{"compound": "PTaC2", "space_group": "P3m1", "system": "nanosheet, 2-layer", "method": "PBE+D3(BJ)", "remark": "doubtful", "workfunction [eV]": 5.81}
{"compound": "NiCuAl2", "space_group": "P4/mmm", "system": "(110) surface, 6.2 Å film", "method": "PBE", "workfunction [eV]": 4.64}
{"compound": "Hf2S", "space_group": "P63/mmc", "system": "(10-10) surface, 8.8 Å film", "method": "revPBE", "workfunction [eV]": 3.81}
{"compound": "marcasite-type RuAs2", "space_group": "Pnnm", "system": "(1 0 0) face, 5.4-Å-thick slab", "method": "PBEsol", "workfunction [eV]": 4.76}
{"compound": "TiSi2", "system": "(010)-oriented film, ca. 8 Å thick, outermost silicon exchanged for aluminum", "method": "PBE", "workfunction [eV]": 4.35}
{"compound": "Ta2VN3", "space_group": "P-62m", "system": "(10-11) face, 7.2-Å-thick slab", "method": "r2SCAN", "workfunction [eV]": 3.85}
{"compound": "InS", "space_group": "Pnnm", "system": "(010) surface, 21.4 Å film", "method": "PBE+D3", "workfunction [eV]": 4.43}
{"compound": "CoNiSi2", "space_group": "Pmc21", "system": "(0 1 0) face, 17.3-Å-thick slab", "method": "LDA", "workfunction [eV]": 4.14}